Computed values

At the r2SCAN level, CaNiIn4 (Cmcm, orthorhombic) (remark: not checked against measurements) shows a ballistic conductance per unit area across the (111) plane of 0.520 ×10¹⁵ S/m² and an orientation-averaged ballistic conductance per unit area of 0.467 ×10¹⁵ S/m².